crystal; system; method; remark; result
a-Si3N4 with 4.3 NH2/nm² and 4.3 NH/nm²; reaction N-H* + Ru(PhEt)(Et-chd) → N-Ru(PhEt)(Et-chd·H)* (Ru(PhEt)(Et-chd) = (1-ethyl-1,4-cyclohexadiene)(ethylbenzene)ruthenium), lateral cell area: 1.16 nm²; r²SCAN+rVV10; "this method missed its lab check on barriers; a lower path may exist; crowded by its periodic images; its edge-sharing tetrahedra may be unusually reactive; one patch of a glass that a learned potential made; the slab has a lower form"; activation barrier (from the adsorbed state) 1.81 eV
the gas-phase dissociation TaF(OH) → Ta(OH) + F; -; PBE0-D3(BJ)//ωB97X-D3(BJ); "not checked against measurements; a ground state's spin is unsure"; bond dissociation energy at 0 K 6.77 eV